Calculated properties

Ge3C5 (P-43m, cubic); DFT (PBEsol); m_e* 0.35 m0
TaWMoN3 (R3), +0.75% biaxial strain in the (0001) plane; DFT (PBE); cell volume per atom 10.6 Å^3/atom
TiWSi2 (Pmm2, orthorhombic); DFT (r2SCAN); cell volume per atom 14.6 Å^3/atom
AlCu (P4/mmm, tetragonal), biaxially strained by +1% in the (110) plane; DFT (PBE); lowest ω_opt(Γ) (< 0 if imaginary) 207.4 cm^-1
ZrPtSi2 (Pmc21), +1% uniaxial strain along [010]; DFT (PBE); N(E) within ~0.2 eV of E_F 0.490 states/eV per atom
HfTiSi2 (R-3m, rhombohedral); PET-OMAD-S (machine-learned potential); enthalpy of formation -0.54 eV atom⁻¹
Ni5Mg4Ga (P4/m, tetragonal); PET-OMat-S (machine-learned potential); cell volume per atom 13.7 Å^3/atom
Bi4Sb2Te9 (C2/m, monoclinic), biaxially strained by +4.5% in the (001) plane; PBE+D3(BJ); unit-cell edge length a 23.62 Å; b lattice parameter 4.541 Å; unit-cell parameter c 10.91 Å; crystal density 7.210 g/cm³; mean nearest-neighbour distance 3.104 Å; distance from bismuth to the closest atom in its first coordination shell 3.098 Å
barium iron niobate (Ba2FeNbO6) (P4/mmm, tetragonal), biaxially strained by +3% in the (001) plane; hybrid DFT (HSE06) (remark: not the ground state); maximum local spin moment 4.238 Bohr magnetons
Ba2RuTaO6 (Fm-3m, cubic); DFT (PBEsol); polycrystalline P-wave velocity 6.212 km s⁻¹; S-wave velocity of the polycrystalline material 3.452 km s⁻¹; Θ_D (elastic) 484.9 K
NaLuTi2O6 (Amm2, orthorhombic), at 7.5 gigapascals; AM05; harmonic average of the effective mass of holes over crystal directions 1.399 m0
GeSi2N4 (Pm, monoclinic), biaxially strained by +1.5% in the (100) plane; DFT (r2SCAN); theoretical energy gap 3.78 eV
NbWO4 (Cmmm, orthorhombic); DFT (LDA); cell volume per atom 11.1 Å^3/atom
zinc-blende gallium nitride, biaxially strained by +1% in the (110) plane; DFT (LDA); m_e* 0.16 m0; vs measured: unstrained GaN (zincblende, F-43m): electron mass = 0.15 m_e (band edge)
InGa5P3As3 (P3m1, trigonal); PET-OMat-S+D3(BJ) (machine-learned potential); enthalpy of formation -0.30 eV atom⁻¹
CdH2O2 (P-3m1, trigonal), uniaxial strain ε = +4.5% along [11-20]; rev-vdW-DF2; harmonic average of the effective mass of holes over crystal directions 1.189 m0; E_strain 4.617 meV atom⁻¹; uniaxial stress (tension positive) 3.433 GPa
GeSi2C3 (P3m1, trigonal); rev-vdW-DF2; unit-cell edge length a 2.841 Å; unit-cell parameter c 10.07 Å; crystal density 3.890 g/cm³; mean nearest-neighbour distance 1.829 Å
CsAu3Se2 (P-3m1, trigonal), biaxially strained by -1.5% in the (10-10) plane; HSE06@PBE; theoretical direct gap E_g,dir 2.300 eV
BaSr2Ti3O9 (P-3m1), -2% biaxial strain in the (0001) plane; DFT (PBE); out-of-plane strain normal to (0001) 1.216 %
Ga2InSb3 (P3m1); rVV10 (remark: doubtful: it includes the strain energy of another functional's geometry); enthalpy of formation -0.09 eV atom⁻¹
LaFe5 (P6/mmm, hexagonal); vdW-DF-C09; magnetic moment 1.57 Bohr magnetons per atom
Rb2PtH6 (Fm-3m, cubic); DFT (PBEsol); lowest ω_opt(Γ) (< 0 if imaginary) 76.29 cm^-1; direction-averaged optical dielectric constant 2.804; mean long-wavelength refractive index 1.675; signed birefringence (n_ε − n_ω) 0.000
Ag2PdBr4 (P4/mmm, tetragonal); DFT (PBEsol); theoretical energy gap 0.18 eV
SrLuAl4Ge4 (P2/m, monoclinic); PET-MAD-S 1.6 (machine-learned potential); enthalpy of formation -0.45 eV atom⁻¹
MnNi2Au (Pmm2); DFT (PBE); crystal density 11.42 g/cm³; mean nearest-neighbour distance 2.519 Å; unit-cell edge length a 2.783 Å; b lattice parameter 3.542 Å; unit-cell parameter c 5.444 Å; mean first-shell distance at the Ni site 2.693 Å
Ge4SSe3 (Pm), +1% biaxial strain in the (001) plane; rev-vdW-DF2 (remark: doubtful); harmonic average of the effective mass of holes over crystal directions 0.485 m0
vanadium nitride (VN) (P6_3mc, hexagonal), at the lattice parameters of AlN; PET-MAD-S 1.6 (machine-learned potential) (remark: without LO-TO splitting); ω_max(Γ) 569 cm^-1
ScLuTa2O8 (P2, monoclinic); SCAN (remark: doubtful: the cell isn't fully relaxed); m_e* 1.71 m0
K2MnCoF6 (P4/mmm, tetragonal); hybrid DFT (HSE06) (remark: not the ground state); magnetic moment 0.80 Bohr magnetons per atom
AgV5O8 (Pmna); DFT (r2SCAN); maximum local spin moment 1.970 Bohr magnetons
RbAuSe (Cmcm, orthorhombic), +4.5% [001]/[010] shear strain; GW (G0W0@PBE); theoretical direct gap E_g,dir 3.143 eV
K2TaNbO6 (P4mm, tetragonal), biaxially strained by -0.8% in the (001) plane; DFT (PBE) (remark: doubtful); harmonic average of the effective mass of holes over crystal directions 1.528 m0